DFT results

Compound & Case & Functional & Bond length O-Si (at the defect) [Å] \\
\hline
β-Si$_3$N$_4$ & Hf–O complex (Hf$_\text{Si}$–O$_\text{i}$), -2 charge state, slightly distorted from Cs to C1 symmetry & RPBE at r2SCAN's lattice & 1.648 \\